Within HSE06+D3, C2H10BN in #14 (at 1.5 GPa) is found to have a d_max from C to its first coordination shell of 1.088 Å and a relative change in volume ΔV/V0 of -10.08 %.

Within HSE06+D3, C2HCl5 in #62 (at 1.5 GPa) is found to have a d_max from C to its first coordination shell of 1.541 Å and a relative change in volume ΔV/V0 of -14.03 %.